Formula  Space group  Case  Method  Remark  Result
Ta5Ru6Pt  Immm, orthorhombic  (001) surface, 12.7 Å slab  PBEsol  -  surface formation energy 2.9 J m-2
Sr2RuGaN  P4/mmm, tetragonal  neutral Vac_N defect, vs. pure elements, 30 atoms/cell  PBEsol  -  E_form 3.6 eV
ScHf5N6  C2/m  S substituting for N (site 1 of 2), 1 in 18  HSE06  -  average DOS within approximately ±0.4 eV of the Fermi level 0.253 states/eV per atom
Ge2PtS2Te2  C2/m, monoclinic  -  BEEF-vdW  doubtful: the gap is so narrow that the bands may be inverted  me* 0.16 m_e
Ta4CoIr5Al6  I-42m, tetragonal  -  PBEsol  -  average volume per atom 15 Å3/atom
ZnMoF6  R-3, rhombohedral  (11-20) surface, 7.8 Å slab  r²SCAN+rVV10  -  surface formation energy 0.7 J m-2
FeN4  P-1  (110) surface, 7.1 Å film  HSEsol  -  total magnetic moment per atom 0.3 μB per atom
FeAlO4  I4_1md, tetragonal  -  HSE06  not the ground state  calculated largest energy gap near the Fermi level 0.663 eV; calculated highest occupied to lowest unoccupied eigenvalue gap 0.663 eV; maximum atom-resolved spin moment 2.527 μ_B